1. CaY6Se8 in Fm-3m, S substituting for Se (5-fold site), 6.25% S: DFT-r2SCAN (remark: doubtful) electronic density of states near the Fermi level (within about 0.4 eV) 0.325 states/eV per atom
2. In4GaAlAs6 in C222, No. 21, Pb_{In} (site 1 of 2), site fraction 1/8: optB86b-vdW computed HOMO-LUMO energy gap ΔE_HL 0.000 eV
3. Ca2Pd2Bi in C2/c, No. 15, (0 1 0) face, d_slab = 5.6 Å: DFT-PBEsol workfunction 3.57 eV
4. Sc4Rh3Cu in P4/mmm, No. 123: DFT-r2SCAN cell parameter a 3.182 angstrom, c-axis length 13.19 angstrom
5. LiCu2TaSe4 in P-42m, No. 111: DFT-HSE06 computed widest gap in the density of states around E_F 2.412 eV, computed HOMO-LUMO energy gap ΔE_HL 2.412 eV
6. K2ScRuO6 in Fm-3m, No. 225, Lu_{Sc}, site fraction 1/4: r2SCAN+SOC electronic density of states near the Fermi level (within about 0.4 eV) 0.398 states/eV per atom
7. La2TeS2 in Fddd, No. 70: AM05 (remark: doubtful: it includes the strain energy of another functional's geometry) E_mix (ref. La2Te3 and La2S3, both Fddd) -12.30 meV/atom
8. ordered Sn0.5Si1.5S3 in R3, No. 146: r2SCAN+rVV10 ΔH_f -0.43 eV atom⁻¹
9. YbPt2B in P6_222, No. 180: r2SCAN+SOC (remark: doubtful: it includes the strain energy of another functional's geometry) ΔH_f -0.97 eV atom⁻¹
10. Be2SnSiP4 in I-4: DFT-HSE06 computed widest gap in the density of states around E_F 1.635 eV, computed HOMO-LUMO energy gap ΔE_HL 1.635 eV
11. NiTi in Pnma, (100) surface, 10.2 Å film: DFT-PBEsol specific surface energy 2.40 J/m2
12. normal spinel Mg2SnO4 in Fd-3m, No. 227: DFT-HSE06 mean atomic volume 11.2 Å3/atom
13. Ta5Pt in C2/m, No. 12, (1 0 0) face, d_slab = 14.4 Å: DFT-PBEsol workfunction 4.27 eV
14. La3MnGaSe7 in P6_3, No. 173, neutral Ga_{La}, periodic cell with 24 atoms: DFT-PBEsol (remark: not the ground state; doubtful: the moment doesn't fit the electron count, so bands are partly filled on this k-mesh) computed HOMO-LUMO energy gap ΔE_HL 0.000 eV
15. La2Cr2C3 in C2/m, No. 12, Mo_{Cr}, site fraction 1/8: mBEEF (remark: doubtful: it includes the strain energy of another functional's geometry) energy of substitution -0.21 eV
16. Cs2MgBr4 in I4/mmm: PET-MAD-S 1.6 (machine-learned potential) (remark: without LO-TO splitting) highest Γ-point phonon frequency 220 1/cm